Simulation summary

DFT (LDA) gives InTlTeS4 [I-4] (remark: doubtful: it includes the strain energy of another functional's geometry) an energy of mixing from In2TeS4 and Tl2TeS4 in the I4/m structure of 1.220 meV/atom.